First-principles data

Within hybrid DFT (HSE06), CuIn3P2Te2 (space group P-4m2) is found to have a calculated band gap of 0.81 eV.